First-principles data

silicon oxycarbide (amorphous, 9 at% C, 0 at% H, model formula Si42C10O64), reaction Si-C + HBr → Si-Br + H-C of one molecule with one Si-C bond, for one 1.97 Å bond taken because it yields a low product, the attacked Si being bonded to 3 O and 1 C and the leaving C to 4 Si, with angles of 100°, 110° and 111° to that bond | r2SCAN+rVV10 (remark: barely checked against measurements; the glass is a bond-switching model; other bonds change too; probably about 0.2 eV too low, to judge by coupled cluster on molecules; the highest of 2 saddles; a higher saddle may lie on the way) | ETS (vs. free gas + empty glass): 1.39 eV | activation energy Ea from the lowest-energy pre-reaction state at the bond: 1.84 eV
Cl-terminated Si(111) with one Cl per top-layer Si atom, etch step Cl(g) → Cl (on the site's own Si), with the surface's Si-Si and Si-Si (the named bond) parted, and Si-Cl formed (the first reaction of Cl• near the Si-Si back bond of (*Si)2SiCl2; once the site has reacted with 1 Cl2), cell area 1.15 nm² | RPBE//r2SCAN+rVV10 (remark: r2SCAN+rVV10 missed its lab check on barriers; an adsorbed atom starts beneath the surface; another bond may react more easily; includes the strain of a crowded layer; semilocal DFT tends to lower or remove radicals' barriers; without the halogen atom's spin-orbit coupling) | saddle-point energy relative to the separated reactants: 0.33 eV
Si3N4 (amorphous, surface NH2: 4.3 nm⁻², surface NH: 4.3 nm⁻²), etch step (*N)2SiF2 + HCl(g) → (*N)SiClF2 + *NH (HCl breaking the Si-N back bond; once the site has reacted with 1 HF), Si site, starting coordination 2 F (1.59, 1.60 Å) + 2 N (1.71, 1.73 Å), rupture of the 1.71 Å bond, lateral cell area 1.16 nm² | HSE06-D3(BJ)//r2SCAN+rVV10 (remark: r2SCAN+rVV10 missed its lab check on barriers; a higher saddle may lie on the way; its edge-sharing tetrahedra may be unusually reactive; one patch of a glass that a learned potential made; one site of one small amorphous model; the saddle covers only a later part of the step; the saddle may be that of another motion; the surface is metastable, as it has a lower form) | saddle-point energy relative to the separated-reactant asymptote: 0.54 eV
fluorine-passivated wurtzite ZnO(10-10) with 11.9 fluorine atoms per nm², ligand transfer F* + B(OCH3)3 → OCH3* + BF(OCH3)2, which hands OCH3 to a top Zn atom (originally bonded to 4 F and 1 O), cell area 1.34 nm² | HSE06-D3(BJ)//r2SCAN+rVV10 (remark: r2SCAN+rVV10 missed its lab check on barriers; a higher saddle may lie on the way; a lower path may exist; the saddle covers only a later part of the step; the surface is metastable, as it has a lower form) | saddle-point energy relative to the separated reactants: -0.36 eV
glassy Ta3N5, reaction Ta-N + CH3OH → Ta-OCH3 + H-N of one molecule with one Ta-N bond, for cleavage of one 1.98 Å bond selected for a low transition-state energy, where the attacked Ta has 5 N neighbors and the departing N has 3 Ta neighbors, with angles of 95° and 159° to the bond at that N | r2SCAN on r2SCAN+rVV10 geometries (remark: barely checked against measurements; a learned potential made the glass; other bonds change too; probably about 0.2 eV too low, to judge by coupled cluster on molecules; the search is unsure in glasses with a metal; the attacked bond doesn't fully break) | ETS (vs. free gas + empty glass): 1.65 eV
amorphous Zn2SiO4, reaction Si-O + H2 → Si-H + H-O of one molecule with one Si-O bond, at one 1.6 Å bond picked as typical, with the attacked Si bonded to 4 O, and the leaving O to 1 Si and 2 Zn at angles of 96° and 149° to the bond | PBE0-D3(BJ) on r2SCAN+rVV10 geometries (remark: barely checked against measurements; a learned potential made the glass; other bonds change too; probably about 0.2 eV too low, to judge by coupled cluster on molecules; the search is unsure in glasses with a metal; reducing the cations instead may be far more favourable; the attacked bond doesn't fully break) | ETS (vs. free gas + empty glass): 1.69 eV | activation energy Ea from the lowest-energy pre-reaction state at the bond: 1.61 eV
glassy GeO2, reaction Ge-O + HCl → Ge-Cl + H-O of one molecule with one Ge-O bond, minimum encountered when sampling such bonds | r2SCAN+rVV10 (remark: barely checked against measurements; a learned potential made the glass; probably about 0.2 eV too low, to judge by coupled cluster on molecules; a higher saddle may lie on the way) | ETS (vs. free gas + empty glass): -0.07 eV
glassy CaMgSi2O6, reaction Si-O + HF → Si-F + H-O of one molecule with one Si-O bond, at one 1.62 Å bond chosen for a low-energy saddle point, where the Si under attack has 4 O neighbours and the leaving O has 1 Si and 2 Mg, its other bonds lying at 110° and 120° to this one | rev-vdW-DF2 on r2SCAN+rVV10 geometries (remark: barely checked against measurements; a learned potential made the glass; other bonds change too; probably about 0.2 eV too low, to judge by coupled cluster on molecules; the search is unsure in glasses with a metal; the highest of 2 saddles; the attacked bond doesn't fully break) | ETS (vs. free gas + empty glass): -0.32 eV
hydrogenated amorphous silicon-carbon alloy (a-SiC:H) with 42 at.% H (model composition Si40C44H60), reaction Si-H + CH3OH → Si-OCH3 + H2 of one molecule with one Si-H bond, one typical site, r(Si–H) = 1.48 Å, CN of attacked Si = 1 H + 3 C, CN of leaving H = 1 Si | r2SCAN on r2SCAN+rVV10 geometries (remark: barely checked against measurements; the glass is a bond-switching model; probably about 0.2 eV too low, to judge by coupled cluster on molecules) | ETS (vs. free gas + empty glass): 2.86 eV | activation energy Ea from the lowest-energy pre-reaction state at the bond: 2.49 eV
silicon-rich hydrogenated amorphous silicon nitride (SiN:H) with 13% H (modelled as Si52N56H16), reaction Si-H + HBr → Si-Br + H2 of one molecule with one Si-H bond, at one 1.48 Å bond picked as typical, with the attacked Si bonded to 1 H, 2 N and 1 Si, and the leaving H to 1 Si | rev-vdW-DF2 on r2SCAN+rVV10 geometries (remark: barely checked against measurements; the glass is a bond-switching model; probably about 0.2 eV too low, to judge by coupled cluster on molecules; the highest of 3 saddles; a higher saddle may lie on the way) | ETS (vs. free gas + empty glass): 1.76 eV
amorphous Si36O75H6 cell representing SiO2 with one OH per six silicon atoms, reaction Si-O + H2S → Si-SH + H-O of one molecule with one Si-O bond, minimum encountered when sampling such bonds | PBE0-D3(BJ) on r2SCAN+rVV10 geometries (remark: barely checked against measurements; the glass is a bond-switching model; probably about 0.2 eV too low, to judge by coupled cluster on molecules) | ETS (vs. free gas + empty glass): 0.95 eV
glassy La2Si2O7, reaction Si-O + NH3 → Si-NH2 + H-O of one molecule with one Si-O bond, at one 1.63 Å bond chosen for a low-energy saddle point, where the Si under attack has 4 O neighbours and the leaving O has 1 Si and 2 La, its other bonds lying at 100° and 130° to this one | PBE0-D3(BJ) on r2SCAN+rVV10 geometries (remark: barely checked against measurements; a learned potential made the glass; other bonds change too; probably about 0.2 eV too low, to judge by coupled cluster on molecules; the search is unsure in glasses with a metal; the highest of 3 saddles; includes a lasting rearrangement of the glass) | ETS (vs. free gas + empty glass): 0.48 eV
amorphous TiSi2O6, reaction Si-O + H2O → Si-OH + H-O of one molecule with one Si-O bond, at one 1.66 Å bond picked for a low transition state, with the attacked Si bonded to 4 O, and the leaving O to 1 Si and 1 Ti at an angle of 142° to the bond | rev-vdW-DF2 on r2SCAN+rVV10 geometries (remark: barely checked against measurements; a learned potential made the glass; other bonds change too; probably about 0.2 eV too low, to judge by coupled cluster on molecules; the search is unsure in glasses with a metal; counted from a lower form of the glass) | ETS (vs. free gas + empty glass): 0.06 eV
α-cristobalite SiO2(101) with 4.9 single silanols per nm², etch step (*CH2)SiF3 + HF(g) + NH3(g) → *CH3 + NH3(g) + SiF4(g) (HF breaking the last Si-C back bond, with NH3 as the proton's relay), 1.63 nm² cell | rev-vdW-DF2//r2SCAN+rVV10 (remark: r2SCAN+rVV10 missed its lab check on barriers; a barrierless path may exist; a higher saddle may lie on the way; the saddle covers only a later part of the step) | saddle-point energy relative to the separated-reactant asymptote: -0.08 eV
glassy GeS2, reaction S-S + NH3 → S-NH2 + H-S of one molecule with one S-S bond, averaged over 3 representative bonds | r2SCAN+rVV10 (remark: barely checked against measurements; a learned potential made the glass; probably about 0.2 eV too low, to judge by coupled cluster on molecules; many such bonds gave no path; at some sites it includes a lasting rearrangement of the glass) | ETS (vs. free gas + empty glass): 1.80 eV
glassy WO3, reaction W-O + NH3 → W-NH2 + H-O of one molecule with one W-O bond, at a typical 1.7 Å W–O bond, attacked W bonded to 5 O, leaving O bonded to 1 W | PBE0-D3(BJ) on r2SCAN+rVV10 geometries (remark: barely checked against measurements; a learned potential made the glass; its cells are open ones, with large voids; probably about 0.2 eV too low, to judge by coupled cluster on molecules; the search is unsure in glasses with a metal; the attacked bond doesn't fully break) | ETS (vs. free gas + empty glass): 0.83 eV | activation energy Ea from the lowest-energy pre-reaction state at the bond: 2.08 eV